{"compound": "Sc₅GeS₄", "system": "film, in (110) orientation,, parent-cubic {210} orientation, thickness of about 12 Å, with replacement of the outermost scandium by indium", "method": "DFT-r2SCAN", "DOS near EF (about ±0.2 eV) [states/eV per atom]": 0.214}
{"compound": "Ti₂Rh₃", "system": "film, in (001) orientation,, thickness ≈ 8 Å, Ni substituted for the outermost Rh", "method": "DFT-r2SCAN", "DOS near EF (about ±0.2 eV) [states/eV per atom]": 1.132}
{"compound": "Ta₄VMo", "system": "film, in (110) orientation,, thickness ≈ 9 Å, Cr substituted for the outermost V", "method": "DFT-PBEsol", "DOS near EF (about ±0.2 eV) [states/eV per atom]": 0.971}
{"compound": "CaRhP", "space_group": "P2₁3", "system": "(001) face, 12.3 Å thick film", "method": "vdW-DF3-opt1", "DOS near EF (about ±0.2 eV) [states/eV per atom]": 0.499}
{"compound": "Rh₃Co₄", "space_group": "R-3m", "system": "(11-20) face, 5.2 Å thick film", "method": "DFT-r2SCAN", "DOS near EF (about ±0.2 eV) [states/eV per atom]": 0.770, "DOS spin polarization near EF [%]": -60.86, "largest local magnetic moment (spin contribution) [Bohr magnetons]": 2.216}
{"compound": "U2Fe2Sn", "space_group": "P4/mbm", "system": "(100) surface, 7.2 Å film", "method": "DFT (LDA)", "DOS near EF (about ±0.2 eV) [states/eV per atom]": 1.924, "DOS spin polarization near EF [%]": 15.80}
{"compound": "NbSn", "space_group": "Cmcm", "system": "(001) surface, 17.7 Å film", "method": "DFT-HSE06", "DOS near EF (about ±0.2 eV) [states/eV per atom]": 0.370}
{"compound": "CaAlF₆", "space_group": "Fm-3m", "system": "(001) face, 4.0 Å thick film", "method": "WC", "DOS near EF (about ±0.2 eV) [states/eV per atom]": 1.602}
{"compound": "MoPt2Si2Ge", "system": "(010) film, about 9 Å thick (on the ordered crystal's own axes)", "method": "DFT-r2SCAN", "DOS near EF (about ±0.2 eV) [states/eV per atom]": 0.471}
{"compound": "Cr2GaC", "space_group": "R-3m", "system": "(11-20) surface, 8.5 Å film", "method": "HSE12", "DOS near EF (about ±0.2 eV) [states/eV per atom]": 0.171, "DOS spin polarization near EF [%]": -8.46, "largest local magnetic moment (spin contribution) [Bohr magnetons]": 2.853}
{"compound": "ZrAuCu", "system": "(100) film, about 8 Å thick, with Ag for the outermost Au", "method": "WC", "DOS near EF (about ±0.2 eV) [states/eV per atom]": 0.692}
{"compound": "Ti₃Pd₂", "space_group": "P4/mmm", "system": "(101) face, 11.2 Å thick film", "method": "DFT-r2SCAN", "remark": "doubtful", "DOS near EF (about ±0.2 eV) [states/eV per atom]": 0.909, "DOS spin polarization near EF [%]": 18.50, "largest local magnetic moment (spin contribution) [Bohr magnetons]": 1.329}
{"compound": "Co", "space_group": "P6/mmm", "system": "(0001) surface, 8.0 Å film", "method": "DFT-PBEsol", "DOS near EF (about ±0.2 eV) [states/eV per atom]": 1.074, "DOS spin polarization near EF [%]": -62.62, "largest local magnetic moment (spin contribution) [Bohr magnetons]": 1.990}
{"compound": "RhPt", "space_group": "R-3m", "system": "(10-11) face, 4.7 Å thick film", "method": "r²SCAN+SOC", "DOS near EF (about ±0.2 eV) [states/eV per atom]": 1.691}
{"compound": "WSnS₂Se₂", "space_group": "Cm", "system": "isolated sheet, 2 ML", "method": "DFT-HSE06", "DOS near EF (about ±0.2 eV) [states/eV per atom]": 0.245}
{"compound": "V₂MoAu", "space_group": "P4/nmm", "system": "(001) face, 12.3 Å thick film", "method": "HSE03", "DOS near EF (about ±0.2 eV) [states/eV per atom]": 0.608}
{"compound": "In₂CoNiSb₂", "system": "film, in (11-20) orientation,, parent-cubic {110} orientation, thickness of about 9 Å, with replacement of the outermost cobalt by copper", "method": "DFT-PBEsol", "DOS near EF (about ±0.2 eV) [states/eV per atom]": 0.369}
{"compound": "Ca₂LaIr", "space_group": "Pnma", "system": "(001) face, 9.8 Å thick film", "method": "DFT-PBEsol", "DOS near EF (about ±0.2 eV) [states/eV per atom]": 0.763}
{"compound": "ordered Ba₀.₅Sr₀.₂₅Ca₀.₂₅", "space_group": "P4mm", "system": "(110) face, 13.5 Å thick film", "method": "r²SCAN+D3(BJ)-ATM+SOC", "DOS near EF (about ±0.2 eV) [states/eV per atom]": 1.424}
{"compound": "Sc₃Ir₂Ga₄", "space_group": "C2/m", "system": "(001) face, 13.9 Å thick film", "method": "DFT-HSE06", "DOS near EF (about ±0.2 eV) [states/eV per atom]": 0.419}
{"compound": "PdNiAuIn₂", "space_group": "P3m1", "system": "(11-20) face, 8.7 Å thick film", "method": "HISS", "remark": "doubtful", "DOS near EF (about ±0.2 eV) [states/eV per atom]": 0.360}
{"compound": "BaScSi", "space_group": "P4/nmm", "system": "(100) face, 7.2 Å thick film", "method": "WC", "DOS near EF (about ±0.2 eV) [states/eV per atom]": 1.277}
{"compound": "Mg3RuRh2Sn3", "space_group": "P-62m", "system": "(10-10) surface, 6.5 Å film", "method": "DFT-HSE06", "DOS near EF (about ±0.2 eV) [states/eV per atom]": 0.463}
{"compound": "BaRhB", "space_group": "P4/nmm", "method": "OFR2", "DOS near EF (about ±0.2 eV) [states/eV per atom]": 0.553}